Calculated properties

## amorphous In-Ga mixed oxide with a molar In-to-Ga ratio of 1:5, O atom (bonded to 1 In and 2 Ga; 2.69 Å from the defect) at an O vacancy holding one H (charge +1; as H on metal; the missing O was bonded to 3 Ga; nearest metals Ga at 1.9 Å, Ga at 2.2 Å, Ga at 2.5 Å, Ga at 3.4 Å and Ga at 3.4 Å)
LAK on r²SCAN geometries results
remark: such values missed their lab check; a learned potential made the glass; includes a lasting rearrangement of the glass
¹⁷O C_Q: 3.31 MHz